First-principles data

DFT (r2SCAN) predicts that LaNi$_{2}$As$_{2}$ (space group I4/mmm) has a theoretical density of 7.78 g/cc, a cohesive energy (E$_{coh}$) of 4.69 eV atom⁻¹ and a density of states at the Fermi energy of 0.50 per eV per atom. hybrid DFT (HSE06) gives ZnFe2S4 (space group Pc) a mean atomic volume of 21.6 A^3/atom.